Computed values

Calculations on TlLa3O6 [Cmc21] with HSE06 yield a volume per atom of 16.6 Å^3/atom.
Calculations on Hf6CN2 [C2/m] with r2SCAN yield a D_calc of 12.95 g/cm3, an energy above the convex hull of competing phases of 67 meV per atom, an atomisation energy per atom of 7.26 eV atom⁻¹ and a N(EF) of 0.46 per eV per atom.
Calculations on SmPt2Cu3 [P6/mmm] with r2SCAN yield a D_calc of 12.47 g/cm3, an energy above the convex hull of competing phases of 5 meV per atom and a N(EF) of 0.24 per eV per atom.
With vdW-DF-cx, we obtain for 4Hc-TaSe2 a formation energy from the elements of -0.82 eV atom⁻¹.
With r2SCAN+rVV10, we obtain for a (10-14) slab of Sr2O(CN2) [R-3m] an electron affinity χ from a semilocal functional of 0.31 eV and a semilocal IP of 4.31 eV.
With r2SCAN+rVV10, we obtain for La6Ir3Te [P2_1/m] a B0 of 58 GPa.
Calculations on Ca7InV8O16 [C2] with HSE06 yield a net spin moment of 0.00 Bohr magnetons per atom.
With r2SCAN+rVV10, we obtain for Cu2MgGeTe4 [I-42m] (elements: metals) a minimum anti-site pair energy of 0.20 eV.
With r2SCAN, we obtain for the (111) surface of LuNiSi2 [Cmcm] (no spin) a WF of 4.04 eV.
Calculations on Y2GaGe [P2_1/m] with r2SCAN yield a shear modulus G of 59 GPa and an E-modulus of 141 GPa.
With r2SCAN, we obtain for YFe4Ge2 [P4_2/mnm] a formation energy from the elements of -0.27 eV atom⁻¹.
Calculations on Ag2ZnSiSe4 [I-4] with r2SCANh yield a net spin moment of 0.00 Bohr magnetons per atom.
With r2SCAN, we obtain for wurtzite AlN [P6_3mc] a D_calc of 3.27 g/cm3, an energy above the convex hull of competing phases of -1623 meV per atom and an atomisation energy per atom of 5.82 eV atom⁻¹. In experiments on AlN (P63mc), the density is 3.28 g/cm³ (hexagonal) and the cohesive energy is 5.76 eV per atom (heats of formation).
Calculations on ZnGaSnSb3 [Imm2] with r2SCAN+rVV10 yield an elongation of the Wulff polyhedron of 1.03, an equilibrium morphology flatness of 1.007, a percentage area of the main crystallographic form in the equilibrium habit of 25 %, a weighted surface energy of the Wulff shape of 0.65 J/m², a formation energy E_f of 5 nm NPs of 0.060 eV atom⁻¹ and a sphericity (Wulff construction) of 0.97.
With r2SCAN, we obtain for the (221) surface of Co5Ga3 [Cmmm] a surface energy γ of 1.82 J/m².
Calculations on Mg2SiO4 [R-3] with HSE06 yield a net spin moment of 0.00 Bohr magnetons per atom.